Computed values

tetragonal NiPt5Co4 (space group P4/mmm), Mn replacing Co (MnCo) (site 2 of 2), 12.5% Mn | DFT (PBEsol) | N(E) within ~0.4 eV of EF: 1.208 states/eV per atom | degree of spin polarisation around EF: -35.66 % | total magnetization of the cell: 20.98 Bohr magnetons | maximum local spin moment: 3.348 Bohr magnetons
triclinic Cu3Ag17 (space group P1), Li replacing Ag (LiAg) (site 13 of 17), 1 in 34 | hybrid DFT (HSE06) (remark: doubtful) | N(E) within ~0.4 eV of EF: 0.216 states/eV per atom